ZnTiAs$_2$O$_6$ (Cm, monoclinic) by HSE06 → electronic permittivity 3.93, refractive index 1.98, birefringence 0.195, reflectance below the gap 0.109, electronic polarisability 16.1 Å³ per formula unit
perovskite GdScO$_3$ by r2SCAN → thermal expansion at 300 K (a) 5.9 ppm/K, thermal expansion at 300 K (b) 5.5 ppm/K, thermal expansion at 300 K (c) 11.3 ppm/K [expt.: linear thermal expansion coefficient 10.9 10⁻⁶/K (orthorhombic perovskite, single crystal)]